DyHoGeCl2 [No. 156] by r2SCAN+rVV10 shifted to the HSE06 gap -> refractive index at long wavelengths 3.47, electronic permittivity 12.0, refractive index at 589 nm 2.27, birefringence at long wavelengths 1.153, birefringence at 589 nm 1.036, onset of direct absorption at 1 per μm 0.90 eV